Calculated properties

Task: estimate the r²SCAN, of the electrons alone, at long wavelengths result for monoclinic AgSb2Se3Cl (P2_1/m).
Answer: linear birefringence 1.203 and index of refraction 3.599

Task: estimate the HSE06, of the electrons alone, at long wavelengths result for rhombohedral CsClF2 (R-3m).
Answer: linear birefringence 0.246 and index of refraction 1.536

Q: What does r²SCAN, of the electrons alone give for triclinic Al2TlAsSe6 (P1)?
A: The linear birefringence is 0.157 and the index of refraction is 2.687.

Task: estimate the r²SCAN, of the electrons alone, at long wavelengths result for hexagonal TlPt2S3 (thallium platinum sulfide) (P6_3mc).
Answer: linear birefringence 0.422 and index of refraction 3.505

Task: estimate the r²SCAN, of the electrons alone result for orthorhombic BiSeI (Pmmn).
Answer: linear birefringence 2.072 and index of refraction 3.585

Task: estimate the r²SCAN, of the electrons alone, at long wavelengths result for tetragonal RbBF4 (I-42m).
Answer: linear birefringence 0.013 and index of refraction 1.315
When RbBF4 (Pnma) is measured, the refractive index is 1.333 (at 589 nm).

Q: What does r²SCAN, of the electrons alone, at long wavelengths give for monoclinic HgS2C2N2 (C2/m)?
A: The linear birefringence is 0.647 and the index of refraction is 1.969.

Task: estimate the r²SCAN, of the electrons alone, at long wavelengths result for cubic Rb3TaO4 (rubidium tantalum oxide) (P2_13).
Answer: linear birefringence 0.000 and index of refraction 1.631

Q: What does r²SCAN, of the electrons alone, at long wavelengths give for orthorhombic Ba2VN3 (barium vanadium nitride) (Cmce)?
A: The linear birefringence is 0.131 and the index of refraction is 2.542.

Q: What does r²SCAN, of the electrons alone, at long wavelengths give for orthorhombic Li2PdS2 (lithium palladium sulfide) (Immm)?
A: The linear birefringence is 1.184 and the index of refraction is 2.593.

Q: What does r²SCAN, of the electrons alone, at long wavelengths give for RaIF (P4/nmm)?
A: The linear birefringence is 0.022 and the index of refraction is 1.861.

Q: What does r²SCAN, of the electrons alone, at long wavelengths give for rhombohedral ordered Cd0.5Zn0.5Te (R3m)?
A: The linear birefringence is 0.020 and the index of refraction is 2.783.

Task: estimate the HSE06, of the electrons alone, at long wavelengths result for α-Li3BN2.
Answer: linear birefringence 0.063 and index of refraction 1.893

Task: estimate the r²SCAN, of the electrons alone, at long wavelengths result for Ba2GeS4 (Pnma).
Answer: linear birefringence 0.108 and index of refraction 2.222

Task: estimate the r²SCAN, of the electrons alone, at long wavelengths result for trigonal SbSeI (P3m1).
Answer: linear birefringence 0.978 and index of refraction 3.356

Q: What does HSE06, of the electrons alone, at long wavelengths give for Sb2O3 (Pccn)?
A: The linear birefringence is 0.176 and the index of refraction is 2.063.
When it is measured, the size of the birefringence is 0.17 (valentinite, single crystal) and the refractive index is 2.35 (valentinite, at 589 nm, anisotropic crystal).

Task: estimate the r²SCAN, of the electrons alone, at long wavelengths result for cubic perovskite CaCsCl3.
Answer: linear birefringence 0.000 and index of refraction 1.632
When it is measured, the refractive index is 1.603 (at 589 nm).

Task: estimate the r²SCAN, of the electrons alone, at long wavelengths result for monoclinic AlSb2S4Cl (C2/m).
Answer: linear birefringence 0.439 and index of refraction 2.850

Q: What does r²SCAN, of the electrons alone give for tetragonal TlGaSe2 (thallium gallium selenide) (I4/mcm)?
A: The linear birefringence is 0.171 and the index of refraction is 2.918.
When TlGaSe2 (C2/c) is measured, the refractive index is 2.9 (single crystal, at 633 nm, light polarisation listed as parallel, [001] acoustic wave).

Q: What does r²SCAN, of the electrons alone, at long wavelengths give for cubic Cd3Si6P8 (P4_332)?
A: The linear birefringence is 0.000 and the index of refraction is 3.120.

Q: What does HSE06, of the electrons alone, at long wavelengths give for CsSc(CO3)2 (R-3m)?
A: The linear birefringence is 0.192 and the index of refraction is 1.622.

Task: estimate the r²SCAN, of the electrons alone, at long wavelengths result for orthorhombic Li2MoO4 (lithium molybdenum oxide) (Pmn2_1).
Answer: linear birefringence 0.038 and index of refraction 1.683

Q: What does HSE06, of the electrons alone, at long wavelengths give for orthorhombic PON (P2_12_12_1)?
A: The linear birefringence is 0.190 and the index of refraction is 1.720.

Task: estimate the r²SCAN, of the electrons alone, at long wavelengths result for KNaTe2 (P63/mmc).
Answer: linear birefringence 0.455 and index of refraction 2.177

Q: What does r²SCAN, of the electrons alone, at long wavelengths give for monoclinic Sc2Cl3 (scandium chloride) (C2/m)?
A: The linear birefringence is 0.934 and the index of refraction is 2.659.

Q: What does r²SCAN, of the electrons alone, at long wavelengths give for tetragonal NaAuTe2 (sodium gold telluride) (P4/mbm)?
A: The linear birefringence is 1.326 and the index of refraction is 3.480.

Task: estimate the r²SCAN, of the electrons alone result for rhombohedral TlICl2 (R-3m).
Answer: linear birefringence 0.503 and index of refraction 2.158

Q: What does r²SCAN, of the electrons alone, at long wavelengths give for K2LuF5 (Cmcm)?
A: The linear birefringence is 0.017 and the index of refraction is 1.438.

Task: estimate the r²SCAN, of the electrons alone, at long wavelengths result for orthorhombic Na2KPO4 (Pmn2_1).
Answer: linear birefringence 0.001 and index of refraction 1.507

Task: estimate the r²SCAN, of the electrons alone, at long wavelengths result for cubic LiAgRa2F6 (lithium silver radium fluoride) (Fm-3m).
Answer: linear birefringence 0.000 and index of refraction 1.644

Task: estimate the r²SCAN, of the electrons alone, at long wavelengths result for monoclinic LiBePdBr5 (lithium beryllium palladium bromide) (P2_1/m).
Answer: linear birefringence 0.479 and index of refraction 2.009

Task: estimate the r²SCAN, of the electrons alone result for rhombohedral Na4CaSb2 (sodium calcium antimonide) (R-3m).
Answer: linear birefringence 0.068 and index of refraction 2.785